DFT results

Formula; Symmetry; System; Method; Remark; Result; experimental value
Sr3Ca3Zn2; Pmm2; -; DFT-PBEsol; -; "average DOS within approximately ±0.4 eV of the Fermi level 0.971 states/eV per atom; energy relative to the Pmma ordering -0.187 meV atom⁻¹"; -
RuNiAl2; P4/mmm; -; DFT-HSE06; -; average DOS within approximately ±0.2 eV of the Fermi level 0.133 states/eV per atom; -
Mn2P; P63/mmc; -; PET-OMat-S (machine-learned potential); -; "Hill shear modulus 88.53 GPa; aggregate Young's modulus Y (VRH) 223.5 GPa; C11 245.8 GPa; C12 97.12 GPa; C13 110.5 GPa; C33 288.2 GPa"; -
LiCd2GaTe4; I-42m; -; DFT-HSE06; -; computed E_g^dir 2.075 eV; -
Heusler Co2FeGe; -; -; revTPSS; -; total magnetic moment per atom 1.44 μB per atom; saturation moment per atom 1.43 μB (L2_1)
AuSi2; Pbca; +3% shear strain between [100] and [001]; DFT-PBEsol; -; "strain energy 2.461 meV atom⁻¹; σ_shear 1.524 GPa"; -
Cr6InSi; Pm-3; -; PET-OMat-S (machine-learned potential); -; softest optical mode frequency at q = 0 (negative if unstable) 136.7 cm⁻¹; -
W2Co3Al3; P4mm; -; DFT-PBEsol; -; computed E_g 0.00 eV; -
ZnO; R3m; -; DFT-HSE06; -; computed E_g^dir 2.411 eV; ZnO (wurtzite, P63mc): band gap 3.2 eV
Hg2ZnSe2Te; I-4m2; -; DFT-r2SCAN; without LO-TO splitting; top zone-centre optical mode 183 cm⁻¹; -
CuAgSc2S3Te; Cm; -; sX-LDA; -; computed E_g 1.91 eV; -
SrCaMg2Zn2Ge4; C222; +2% uniaxial strain along [001], other dimensions held; PET-OMAD-S (machine-learned potential); -; "strain energy 2.066 meV atom⁻¹; uniaxial stress (+ tensile, − compressive) 1.521 GPa"; -
ordered PbS0.25Se0.25Te0.5; I4/mmm; -; DFT-r2SCAN; -; "harmonic average of the effective mass of holes over crystal directions 0.140 m₀; energy relative to the P4/mmm ordering -15.32 meV atom⁻¹"; -
ZrGeO4; I41/amd; -; DFT-PBEsol; -; "C13 142.4 GPa; C33 436.0 GPa; C44 85.90 GPa; Poisson's ratio (Voigt–Reuss–Hill average) 0.319; longitudinal wave velocity of the polycrystalline aggregate 7.688 km s⁻¹; speed of sound (shear waves, polycrystal) 3.963 km s⁻¹"; -
Pd4AuCuSn2; Pmmm; -; DFT-PBEsol; -; volume 15.8 Å³/atom; -
PtAgCu2; Pmm2; -; DFT-r2SCAN; -; "theoretical density 12.74 g/cm3; average nearest-neighbor distance 2.591 Å; lattice constant a 2.723 Å; b-axis length 8.749 Å; c-axis length 4.705 Å; average Pt-site bond length (12 nearest neighbors) 2.750 Å"; -
Pd3Cd; P63/mmc; -; r2SCAN+rVV10; -; volume 15.7 Å³/atom; -
Cu3AsSe4; P-43m; -; PET-OMat-S (machine-learned potential); -; "Hill shear modulus 16.35 GPa; aggregate Young's modulus Y (VRH) 45.21 GPa; C11 79.42 GPa; C12 56.50 GPa; C44 20.75 GPa; Poisson's ratio (Voigt–Reuss–Hill average) 0.383"; Cu3AsSe4 (I-42m): shear modulus 25.2 GPa (298 K, ultrasound), Young's modulus 70 GPa (298 K)
AgSn; P6/mmm; -; MACE-MPA-0 (machine-learned potential); -; E_f 0.09 eV/atom; -
MgCa; Pm-3m; -; BLYP; doubtful; "Fermi-surface average of v_F 5.314 10⁵ m/s; Poisson's ratio (Voigt–Reuss–Hill average) 0.243"; -
CaY3Al8; R3m; -2% biaxial strain in the (0001) plane; MACE-MPA-0 (machine-learned potential); -; "strain energy 8.129 meV atom⁻¹; average of the two in-plane principal stresses (tension taken as positive) -3.326 GPa"; -
Pb2HgTe2Cl2; C2/m; -; DFT-PBEsol; -; volume 30.4 Å³/atom; -
6H-ZnS; P63mc; -; SCAN; -; harmonic average of the effective mass of holes over crystal directions 0.431 m₀; ZnS (phase not stated): hole mass 0.58 m_e
ordered Ge0.2Sn0.8S1.4Se0.6; P3m1; -; rev-vdW-DF2; -; volume 23.3 Å³/atom; -
MoPd9Au2; I4/mmm; -; MACE-MPA-0 (machine-learned potential); -; bulk elastic modulus 164 GPa; -
Mg6Te5Se; C2/m; +3.6% shear strain between [001] and [010]; M05; -; computed E_g^dir 2.056 eV; -
ordered CuSn0.5Ge0.5O3; Pmm2; (001)-plane biaxial strain: -1%; rev-vdW-DF2; -; computed E_g 0.00 eV; -
CaFe7O12; Im-3; lattice fixed to that of CaZn7O12; DFT-PBEsol; -; total magnetic moment per atom 1.11 μB per atom; -
Ag8CuIn3; P3m1; -; DFT-HSE06; -; E_f 0.06 eV/atom; -
CrIr4; I4/m; on the lattice of CrCo4; rMS-RPBEl; -; average DOS within approximately ±0.2 eV of the Fermi level 0.612 states/eV per atom; -
InGa6As3Sb4; R3m; -; N12; -; volume 26.8 Å³/atom; -
In4GaN5; I4/m; -1.6% uniaxial strain along [100]; GFN1-xTB (tight binding); -; "strain energy 2.526 meV atom⁻¹; uniaxial stress (+ tensile, − compressive) -3.500 GPa"; -